* Bi2Sb4SeTe8 in Cm, 2D form, 1-layer slab: rVV10 (remark: doubtful) electron affinity 4.56 eV
* ZrKSe2F in P21/m, (010) facet, 3.8 Å slab: HISS electron affinity 3.54 eV
* PbGeI4 in C2/m, sheet, 1 layer: DFT (LDA) electron affinity 4.22 eV
* IrSb2 in P21/c, (010) surface, 6.6 Å film: HSE12 electron affinity 4.30 eV
* SnCdPbS3 in P3m1, (11-20) facet, 8.1 Å slab: hybrid DFT (HSE06) electron affinity 3.05 eV
* ZnLiNaSe2 in C2/m, (110) facet, 15.2 Å slab: optB88-vdW electron affinity 3.54 eV
* ordered Cd0.5Hg0.5Se0.5Te0.5 in Pmc21, (110) facet, 7.7 Å slab: DFT (r2SCAN) electron affinity 4.18 eV
* Co3In2O8 in C2/m, (110) surface, 4.9 Å film: HISS (remark: doubtful: this k-mesh is coarse for a metal) electron affinity 6.01 eV
* ordered LiTe0.5S1.5 in P21/c, (010) facet, 17.0 Å slab: DFT (r2SCAN) electron affinity 5.56 eV
* anticotunnite lithium oxide, (001) facet, 14.6 Å slab: HSE12s electron affinity 0.89 eV
* SrRbCl2Br in P4/mbm, (101) facet, 7.0 Å slab: DFT (LDA) (remark: doubtful: the cells may differ in a second way, such as a distortion that only some of them made, so their differences needn't come from the stated change) electron affinity 2.02 eV
* cesium hexabromouranate(IV) in Fm-3m, (111) facet, 6.4 Å slab: HISS electron affinity 2.86 eV
* RbKNaSb in F-43m, (110) surface, 5.8 Å film: MS2 electron affinity 1.61 eV
* Ge5S2SeTe2 in Cm, (010) surface, 4.0 Å film: HISS electron affinity 3.97 eV
* Ca2GeS4 in Fddd, (001) facet, 11.3 Å slab: rMS-RPBEl electron affinity 3.50 eV
* HgCuSI in Pna21, (010) facet, 4.2 Å slab: HISS electron affinity 3.34 eV
* AlLiRb2H6 in Fm-3m, (110) facet, 11.3 Å slab: HISS electron affinity 1.65 eV
* chalcopyrite-ordered GaAs0.5Sb0.5, (110) facet, 6.3 Å slab: DFT (PBEsol) electron affinity 4.65 eV
* MgBaAsH in P4/nmm, (101) facet, 11.9 Å slab: DFT (PBEsol) electron affinity 3.33 eV
* VTeSe4, 2D form: TM electron affinity 4.81 eV
* InTl5S4 in C2/m, 2D form, 1-layer slab: rev-vdW-DF2 electron affinity 3.98 eV
* YSiTe3 in P-31m, 2D form, 2L: optB88-vdW electron affinity 4.81 eV
* In2Po5 in C2/m, sheet, 2 layers: DFT (LDA) electron affinity 4.07 eV
* Ga2TeSe in C2/m, sheet, 1 layer: DFT (LDA) electron affinity 4.33 eV